Sc2Mn2Ga2C [C2/m], (010) surface, 8.2 Å film | DFT (PBEsol) | total magnetic moment per atom 0.32 Bohr magnetons per atom
CoPdNi2(11-20) surface [P-6m2, #187], 6.4 Å film | r2SCAN meta-GGA | total magnetic moment per atom 0.93 Bohr magnetons per atom
FeCu4Se2S2 [Fmm2, #42] | r2SCAN meta-GGA | total magnetic moment per atom 0.44 Bohr magnetons per atom
cobalt(11-20) surface [P6/mmm, #191], 9.7 Å film | DFT (PBEsol) | total magnetic moment per atom 1.67 Bohr magnetons per atom
EuZn2Si2 [Fmmm, #69] | r2SCAN meta-GGA | total magnetic moment per atom 1.39 Bohr magnetons per atom
Pt7Ni2, (11-20) thin film, about 7 Å thick ({211} on the underlying cubic axes), with Ir for the outermost Pt | r2SCAN meta-GGA | total magnetic moment per atom 0.43 Bohr magnetons per atom
CoAg2Cu2 [Fmmm, #69] | TM | total magnetic moment per atom 0.32 Bohr magnetons per atom
Co3Cu(11-20) surface [R-3m, #166], 3.7 Å film | HSE06 hybrid DFT (remark: doubtful: the cells may be in different spin or electronic states, so their differences needn't come from the stated change) | total magnetic moment per atom 1.53 Bohr magnetons per atom
VPd3 [P63/mmc] | WC | total magnetic moment per atom 0.27 Bohr magnetons per atom
ScTiNi(10-10) surface [P-62m, #189], 3.6 Å film | DFT (PBEsol) | total magnetic moment per atom 0.26 Bohr magnetons per atom
Ti2NiAl3, (10-10) thin film, about 9 Å thick (on the ordered crystal's own axes), with Pt for the outermost Al | HSE06 hybrid DFT (remark: doubtful) | total magnetic moment per atom 0.40 Bohr magnetons per atom
ZrVTe4 [P2/m, #10], freestanding sheet, 2 layers | TM | total magnetic moment per atom 0.23 Bohr magnetons per atom
PuRu(110) surface [Pm-3m, #221], 14.1 Å film | DFT (PBEsol) (remark: doubtful) | total magnetic moment per atom 2.18 Bohr magnetons per atom
NiAu2, (001) thin film, about 13 Å thick, with Ag for the outermost Au | DFT (PBEsol) | total magnetic moment per atom 0.07 Bohr magnetons per atom
cobalt(II) hexafluoroantimonate [P-1, #2], freestanding sheet, 2 layers | GAM | total magnetic moment per atom 0.20 Bohr magnetons per atom
Co4PdNi [P-6m2, #187] | BEEF-vdW | total magnetic moment per atom 1.29 Bohr magnetons per atom